Q: What does transition-state theory on r²SCAN-D4//PBE0-D3(BJ) give for the gas-phase reaction TaMe5 + H2S → TaMe4(SH) + CH4 (remark: not checked against measurements; the barrier from the reactants' complex may be much higher)?
A: The decadic logarithm of the rate per molecule (s⁻¹) at T = 200 °C with 100 Pa of the co-reactant is -0.9, the decadic logarithm of the rate per molecule (s⁻¹) at T = 300 °C with 100 Pa of the co-reactant is -0.5 and the decadic logarithm of the rate per molecule (s⁻¹) at T = 400 °C with 100 Pa of the co-reactant is -0.1.

Task: estimate the transition-state theory on ωB97M-V//PBE0-D3(BJ) result for the gas-phase reaction AlMeCl2 + H2O → AlCl2(OH) + CH4 (remark: not checked against measurements; the reactants first form a complex; the barrier from the reactants' complex may be much higher).
Answer: decadic logarithm of the rate per molecule (s⁻¹) at T = 200 °C with 100 Pa of the co-reactant 2.8, decadic logarithm of the rate per molecule (s⁻¹) at T = 300 °C with 100 Pa of the co-reactant 2.7 and decadic logarithm of the rate per molecule (s⁻¹) at T = 400 °C with 100 Pa of the co-reactant 2.6

Q: What does transition-state theory on r²SCAN-D4//PBE0-D3(BJ) give for the gas-phase reaction Rh(OAc)3 + H2 → RhH(OAc)2 + AcOH (remark: not checked against measurements; oxidative addition wasn't searched)?
A: The decadic logarithm of the rate per molecule (s⁻¹) at T = 200 °C with 100 Pa of the co-reactant is -2.3, the decadic logarithm of the rate per molecule (s⁻¹) at T = 300 °C with 100 Pa of the co-reactant is -0.9 and the decadic logarithm of the rate per molecule (s⁻¹) at T = 400 °C with 100 Pa of the co-reactant is 0.0.

Task: estimate the transition-state theory on ωB97M(2)//PBE0-D3(BJ) result for the gas-phase reaction Co(Me-amd)3 + H2O → Co(OH)(Me-amd)2 + HMe-amd (Me-amd: N,N'-dimethylacetamidinato) (remark: not checked against measurements; the saddle lies below the separated products; far from the other functionals; the products need a change of spin; the barrier from the reactants' complex may be much higher).
Answer: decadic logarithm of the rate per molecule (s⁻¹) at T = 200 °C with 100 Pa of the co-reactant -3.0, decadic logarithm of the rate per molecule (s⁻¹) at T = 300 °C with 100 Pa of the co-reactant -1.9 and decadic logarithm of the rate per molecule (s⁻¹) at T = 400 °C with 100 Pa of the co-reactant -1.1

Task: estimate the transition-state theory on ωB97M-V//PBE0-D3(BJ) result for the gas-phase reaction Ir(iPr-amd)(chd) + H2 → IrH(chd) + HiPr-amd (chd: 1,3-cyclohexadiene, iPr-amd: N,N'-diisopropylacetamidinato) (remark: not checked against measurements; the saddle lies below the separated products; oxidative addition wasn't searched).
Answer: decadic logarithm of the rate per molecule (s⁻¹) at T = 300 °C with 100 Pa of the co-reactant -2.7 and decadic logarithm of the rate per molecule (s⁻¹) at T = 400 °C with 100 Pa of the co-reactant -0.7